Al4As2S3 (space group Imm2) by r²SCAN+rVV10 -> ρ 2.92 g cm⁻³, signed distance to the hull of all other phases (positive above) 38 meV atom⁻¹, cohesive energy per atom 4.30 eV/atom
Rb3As9P2 (space group Pbcn) by r²SCAN+rVV10 -> ρ 3.73 g cm⁻³, signed distance to the hull of all other phases (positive above) 2 meV atom⁻¹, cohesive energy per atom 2.99 eV/atom
Mg4RhPd (space group P4/nbm) by r²SCAN -> ρ 4.56 g cm⁻³, signed distance to the hull of all other phases (positive above) 13 meV atom⁻¹, cohesive energy per atom 3.20 eV/atom, total DOS at the Fermi energy 0.30 per eV per atom
BaPbLa2Ga2O8 (space group P-1) by r²SCAN -> ρ 6.89 g cm⁻³, signed distance to the hull of all other phases (positive above) 53 meV atom⁻¹, cohesive energy per atom 5.62 eV/atom
Na2Co2GeO6 (space group C2/m) by r²SCAN -> ρ 4.89 g cm⁻³, cohesive energy per atom 4.64 eV/atom
Sb2S5 (space group P21) by r²SCAN+rVV10 -> ρ 3.44 g cm⁻³, signed distance to the hull of all other phases (positive above) 67 meV atom⁻¹, cohesive energy per atom 3.16 eV/atom [lab value: Sb2S5 (amorphous): density 4.12 g/cm³]
PbBi3 (space group R-3m) by r²SCAN+D4 -> ρ 10.15 g cm⁻³, signed distance to the hull of all other phases (positive above) 46 meV atom⁻¹, total DOS at the Fermi energy 0.57 per eV per atom
Sc3Bi2Se (space group Fddd) by r²SCAN -> ρ 7.05 g cm⁻³, signed distance to the hull of all other phases (positive above) 47 meV atom⁻¹, cohesive energy per atom 4.33 eV/atom, total DOS at the Fermi energy 0.44 per eV per atom